First-principles data

compound & symmetry & case & theory & remark & result \\
\hline
bare AlN (10-10) substrate & - & C atom (bonded to H and 2 C) of intact adsorbed hexafluoroacetylacetone (enol), adsorption density 1.08 nm⁻² & HSE06 ΔSCF on r2SCAN+rVV10 geometries & its lab check passed, but had no case like this; at best metastable, as a reacted form is lower & EB(C 1s) (adsorbate-free surface E_vac = 0, calibrated to one experimental line) 289.68 eV \\
amorphous GaZnO_x (Ga/Zn = 5/1) & - & O atom (bonded to 3 Ga at 1.85 to 1.93 Å), quenched, defect-free, sample ID 7 & HSE06 on r2SCAN geometries & such values missed their lab check; a learned potential made the glass & ¹⁷O quadrupolar coupling constant C_Q 5.12 MHz \\
Si & Fd-3m & V on Si's site at the perfect screw dislocation, Burgers vector 1/2⟨110⟩, line along ⟨110⟩, core structure: glide set, reconstructed with a double period, one defect per 15.4 Å of line & r²SCAN & not checked against measurements & 0/-1 charge-state transition energy at the dislocation core, referenced to the bulk valence band edge 0.29 eV; bulk defect level (0/-1) above Ev 0.10 eV \\
hydroxylated bixbyite In2O3(111), with 3.4 bridging OH per nm² & - & reaction O-H* + WF6 → O-WF5* + HF (first ligand exchange), 1.78 nm² cell & r2SCAN+rVV10 & other bonds change too & product-state bond length of the newly formed W–O bond 1.75 angstrom \\
tetragonal niobium arsenide & I41md & unsupported (112) film with a thickness of 1.13 nm, made, asymmetric slab of 10 atomic layers, ordered Cl adlayer (3.2 atoms/nm²) on the Nb-terminated top surface & RPBE on rescaled r2SCAN geometries & this method missed its lab check on elements' work functions & mean work function φ (upper and lower surfaces) 4.40 eV \\
amorphous InZnO_x (In/Zn = 1/3) & - & O atom (neighbours Zn at 1.94 Å (which has 4 O), Zn at 1.98 Å (4 O), In at 2.14 Å (5 O), In at 2.49 Å (6 O); 2.4 Å from the defect) at interstitial H (charge -1; as H on metal; nearest metals Zn at 1.7 Å, In at 1.9 Å, Zn at 2.2 Å, In at 2.5 Å and Zn at 2.9 Å) & LAK ΔSCF on r2SCAN geometries & not checked against measurements; a learned potential made the glass; usually not the lowest form at this charge; without the cell's charged background, about 0.2 eV higher per unit of positive charge & ΔBE(O 1s) relative to the O mean in the defect-free film -0.51 eV \\
a Si dangling bond (backed by three C) with added OH near the interface of Al2O3 on 4H-SiC(0001) & - & 0.9 Å into the 4H-SiC from interface 1, the Si face, (0001), of 4H-SiC against Al2O3 & HSE06 & one site in one model; the site was built around H, so may be tight; a lower structure may be missing; the passivant also bonds to other atoms; its depth differs with its charge; not checked against measurements & EB vs. free OH radical, positive if bound, constant charge 0 4.95 eV; binding energy (positive if bound) relative to a free OH radical (Fermi level at the VBM of 4H-SiC) 3.29 eV; binding energy (positive if bound) relative to a free OH radical (Fermi level at mid-gap of 4H-SiC) 4.86 eV; binding energy (positive if bound) relative to a free OH radical (Fermi level at the CBM of 4H-SiC) 4.34 eV \\
organosilicate glass (SiCOH) with CH2 as a quarter of its bridges (modelled as Si32C16O48H32) & - & reaction Si-C + CH3OH → Si-OCH3 + H-C of one molecule with one Si-C bond, at one 1.86 Å bond picked as typical, with the attacked Si bonded to 2 O and 2 C, and the leaving C to 2 H and 2 Si at angles of 108°, 110° and 118° to the bond, with the molecule beside it, before it reacts & r2SCAN+rVV10 & the glass is a bond-switching model & net charge on the attacked Si by Bader partitioning 3.04 e; Bader charge on the leaving C atom -1.45 e; Bader charge of the oxygen from the molecule -1.18 e; q_Bader(transferred H) 0.62 e \\
a-InGaZnO4 (low density, 5.53 g/cc) & - & O atom (neighbours Ga at 1.82 Å (which has 4 O), Zn at 1.91 Å (3 O), Zn at 2.04 Å (5 O); 3.03 Å from the defect) at an O vacancy holding one H (charge -1; as H on metal; the missing O was bonded to 3 In and 1 Zn; nearest metals Zn at 2.1 Å, In at 2.3 Å, In at 2.5 Å, In at 2.5 Å and In at 2.8 Å) & r²SCAN & not checked against measurements; a learned potential made the glass; it may ionize in a larger cell; metals trap two of the electrons, and in HSE06 such forms are almost never as stable as charge +1; without the cell's charged background, about 0.2 eV higher per unit of positive charge; with the core hole its sign may differ & O 1s binding energy shift without final-state effects, relative to the O average in the defect-free film -0.56 eV; initial-state O 1s core-level shift (CLS) from the same atom's binding energy in the pristine structure -0.57 eV \\
monoclinic hafnium dioxide & P21/c & Sc-N pair (ScHf–NO), charge -1, spin 1/2, on the O site with 4 Hf at a mean 2.20 Å, about C1 symmetry, nucleus: O with 3 Hf at 2.04 to 2.16 Å, 2.78 Å from the atom with the most spin & HSE06 & this charge is never the stable one & p-orbital spin population in the atom's PAW sphere 0.027 electrons \\
reaction chd* → cyclo[CH2CHCHCHCHCH]* + H* on Rh(111) precovered with 2.5 Me-amd per nm² & - & 1.57 nm² cell, Me-amd: N,N'-dimethylacetamidinate, chd: 1,3-cyclohexadiene & optB88-vdW//rev-vdW-DF2 & the same calculation in rev-vdW-DF2 missed its lab check on clean surfaces' barriers; any barrier to entering the layer is left out & transition-state energy referenced to the vapour-phase reactant -1.22 eV \\
the reaction Co(CO)3(NO)* → Co(CO)2(NO)* + CO* on Al/Co-terminated CoAl(110) precovered with 17.6 Co per nm² & - & 0.91 nm² cell & harmonic transition-state theory on optB88-vdW//rev-vdW-DF2 & the same calculation in rev-vdW-DF2 missed its lab check on clean surfaces' barriers; only an estimate, as no saddle converged; may be too fast, as any rise to the separated fragments isn't counted; further bonds break past the saddle & common logarithm of the reaction probability per molecule striking the surface from the gas at 300 °C 0.0 \\
interstitial O near the a-HfO2/a-InGaZn4O7 interface & - & distance to interface 1 = 2.4 Å, in a-HfO2, local coordination 3 Hf + 1 O at q = +2, 4 Hf at q = -2 & TASK & one site in one model; includes a wider rearrangement of the stack; the defect moves or rebonds away from this site; not converged with the cell's size; its depth differs with its charge; the same calculation in HSE06 missed its lab check & effective U for charge state 0 2.70 eV \\
hexagonal titanium diboride & P6/mmm & vacancy-mediated Ga diffusion, on the Ti sublattice, in a pair with one Ti vacancy & RPBE on r2SCAN geometries & the same calculation in r2SCAN missed its lab check; may not be converged with the cell's size; an upper bound & extrinsic diffusion activation energy (fixed vacancy concentration) 4.75 eV \\
H_i near the interface between amorphous SiO2 and β-Ga2O3(-201) & - & 0.1 Å into the β-Ga2O3 from interface 2, bonded to 1 O at charge +1, bonded to 1 Ga at charge -1 & HISS & one site in one model; one charge is only metastable; the H stays a proton, with its electrons on the stack's own atoms; the same calculation in HSE06 missed its lab check & ε(+1/0) − E_VBM(β-Ga2O3) 6.19 eV \\
hexagonal hafnium & P63/mmc & Mn diffusing interstitially & PBEsol on r2SCAN geometries & not checked against measurements & solution energy at the highest saddle point, relative to bulk Mn 1.95 eV \\